First-principles data

We ran DFT-LDA on a neutral vacancy on the arsenic sublattice (VAs) (site 1 of 4) in ordered Al0.5Ga0.5As (space group Cm, No. 8) (36-atom supercell, elemental reference states) and found that its formation energy is 3.47 eV.